DFT results

orthorhombic As1 Cr1 Se3 (Pnma, orthorhombic) by r²SCAN+rVV10 → formation energy relative to the convex hull 0.0 meV/atom, cohesive energy (E_coh) 3.47 eV atom⁻¹, ρ_calc 5.37 g/cm³
La2Ni6ZnGe (C2/m) by r²SCAN → La 5d electron count per atom (filled states) 2.3, occupied La 5d band centre relative to EF -2.63 eV, La 4f electron count per atom (filled states) 0.2, occupied La 4f band centre relative to EF -1.78 eV, Ni 3d electron count per atom (filled states) 8.9, occupied Ni 3d band centre relative to EF -1.97 eV
orthorhombic Tb3 Tl5 (Cmcm, orthorhombic) by r²SCAN → mean atoms-in-molecules (AIM) basin volume for Tb 19.9 Å^3, mean atoms-in-molecules (AIM) basin volume for Tl 30.7 Å^3
tetragonal Ag1 F6 Na1 Pb1 (P4₂nm, tetragonal) by r²SCAN → valence-band hole effective mass within the ab plane 2.5 m0
orthorhombic Al1 Ir2 Zr2 (Immm, orthorhombic) by r²SCAN → resistivity × MFP, worst axis 19.1 ×10⁻¹⁶ Ω m²
orthorhombic In1 Pd8 Zn2 (Immm, orthorhombic) by r²SCAN → Pd 4d electron count per atom (filled states) 9.4, occupied Pd 4d band centre relative to EF -2.42 eV, Zn 3d electron count per atom (filled states) 10, occupied Zn 3d band centre relative to EF -6.89 eV, In 5s electron count per atom (filled states) 1.1, occupied In 5s band centre relative to EF -6.22 eV
PdAuZn4 (C2/m) by r²SCAN → interband ε2 at 3 eV 9.3, interband ε2 at 5 eV 5.4
rhombohedral Cr1 Mn3 Nb2 (R3̄m, rhombohedral) by r²SCAN → E_form 0.01 eV atom⁻¹
trigonal ordered Cs₀.₅K₀.₅SnSb (P3m1, trigonal) by r²SCAN+rVV10 → valence-band hole effective mass within the ab plane 0.83 m0, hole effective mass along [001] 0.14 m0
Ca3AgAu3 (Imm2) by r²SCAN → unscreened free-electron (Drude) plasma energy 4.36 eV, smallest principal value of unscreened ħω_p 3.69 eV, lowest plasmon frequency 8.08 eV, plasmonic quality factor −ε1/ε2 at 633 nm 0.73, solar energy absorption of an opaque layer 38 %, visible transmittance T_vis at a film thickness of 10 nm 41 %
monoclinic Cr1 In2 Na3 O6 (C2/m, monoclinic) by r²SCAN+U shifted to the HSE06 gap → refractive index along c* at a wavelength of 589 nm 1.84, refractive index n at 38° from [100] (λ = 589 nm) 1.96, refractive index at 589 nm for light polarized at 38° to b 1.96
MoGa4 (Im-3m) by r²SCAN → Bader partial charge averaged over Mo sites -0.09 e, Bader partial charge averaged over Ga sites 0.02 e
monoclinic Ga1 Ir2 Sr2 (C2/c, monoclinic) by r²SCAN → Bader partial charge averaged over Sr sites 1.31 e, Bader partial charge averaged over Ir sites -1.39 e, Bader partial charge averaged over Ga sites 0.16 e
tetragonal yttrium selenide fluoride (P4/nmm, tetragonal) by r²SCAN+SOC → r2SCAN Eg w/ SOC 1.33 eV
orthorhombic Cu1 Mn3 Pt4 (Pmmm, orthorhombic) by r²SCAN → Bader partial charge averaged over Mn sites 0.99 e, Bader partial charge averaged over Pt sites -0.81 e, Bader partial charge averaged over Cu sites 0.27 e
tetragonal Ga1 Ni4 Pt4 (I4/mmm, tetragonal) by r²SCAN → magnetic moment per atom 0.41 μB/atom